First-principles data

With B3LYP-D4/C-PCM with no outer waters, we obtain for [WO3(C3H4O3)]²⁻ in aqueous solution (distorted trigonal bipyramidal, singlet, ligand bound by 1 alcohol O and 1 carboxyl O; ligand, in any protonation state: L-lactate) a W–O bond length to the ligand's alcohol group of 1.977 angstrom, a W–O(carboxyl) distance of 2.269 angstrom and a tungsten–oxo bond distance of 1.775 angstrom.